{"formula": "CoNiGe2 (cobalt nickel germanide)", "sg": "Pmn21", "xc": "DFT-LDA", "calculated electronic band gap [eV]": 0.00}
{"formula": "VPtSe2Te2", "sg": "P2/m", "case": "with the lattice vectors of WPtSe2Te2", "xc": "PW91", "magnetic moment [μB per atom]": 0.27}
{"formula": "Ge5Si", "sg": "P3m1", "case": "at 1.5 GPa", "xc": "GGA-PBE", "V/N [Å³ per atom]": 22.9}
{"formula": "Th2BiN2 (thorium bismuth nitride)", "sg": "I4/mmm", "case": "external pressure of 1 GPa", "xc": "optB86b-vdW", "calculated electronic band gap [eV]": 0.00}
{"formula": "ZrTaW2Mo4", "sg": "R-3m", "xc": "PET-OMat-S (machine-learned potential)", "elastic modulus C44 [GPa]": 95.46}
{"formula": "Hf2TiN3 (hafnium titanium nitride)", "sg": "C2/m", "case": "-3% uniaxial strain parallel to [001]", "xc": "WC", "electronic density of states near the Fermi level (within about 0.4 eV) [states/eV per atom]": 0.332, "elastic strain energy [meV/atom]": 12.60, "uniaxial stress (tension positive) [GPa]": -12.57}
{"formula": "ordered SnS0.25Se1.25Te0.5", "sg": "P3m1", "xc": "PBE+D3(BJ)", "electronic density of states near the Fermi level (within about 0.4 eV) [states/eV per atom]": 0.280}
{"formula": "ordered Ta0.5Nb0.5WMo", "sg": "Amm2", "case": "-1.6% (100) biaxial strain", "xc": "MACE-MPA-0 (machine-learned potential)", "elastic strain energy [meV/atom]": 15.51, "avg. in-plane stress (+ = tension) [GPa]": -9.519}
{"formula": "LiInO2 (lithium indium oxide)", "sg": "R-3m", "case": "-1.5% uniaxial strain parallel to [0001]", "xc": "HSE06@PBE", "calculated smallest valence-to-conduction band gap at the same k-point [eV]": 4.063}
{"formula": "ordered Ba0.5Sr0.5ZrO3", "sg": "Pmm2", "xc": "rigid-ion Morse (force field)", "remark": "doubtful", "VRH shear modulus G [GPa]": 101.7, "VRH Young's modulus [GPa]": 257.0, "elastic modulus C11 [GPa]": 387.1, "elastic modulus C12 [GPa]": 78.60, "elastic modulus C13 [GPa]": 77.20, "elastic modulus C33 [GPa]": 387.8}
{"formula": "NbS2 (niobium sulfide)", "case": "freestanding sheet, strained +3% along both in-plane axes", "xc": "GGA-PBE", "remark": "without LO-TO splitting", "highest optical phonon frequency at Γ [1/cm]": 364}
{"formula": "Mg2SnSe3 (magnesium tin selenide)", "sg": "Immm", "case": "with the lattice vectors of Mg2SnS3", "xc": "HSE06 hybrid DFT", "calculated smallest valence-to-conduction band gap at the same k-point [eV]": 1.044}